Calculated properties

TiV2W4Hg (space group P4/nmm); r2SCAN; net magnetic moment: 0.00 μB/atom
Cs12Ag5BiCuV5Te20Se4 (space group F222), (001) surface; r2SCAN+rVV10; surface energy: 0.18 J/m2
Mg6Pd5HfBr36 (space group P321); HSEsol; computed band gap: 2.21 eV
ordered PbMg0.5Zn3.5SnO4 (space group P1); r2SCAN+rVV10; volume: 15.5 Å³/atom
MgFeSi2N4 (space group Pc); r2SCAN; formation energy: -1.03 eV/atom
Ru4Ta5O18 (space group P4_2/mnm); r2SCAN (remark: the magnetic order is undecided); net magnetic moment: 0.11 μB/atom
Cu2ZnTiS4 (space group I-4); HSE06; formation energy: -0.89 eV/atom
PtTi5O12 (space group Pnc2); r2SCAN+U; bulk modulus: 234 GPa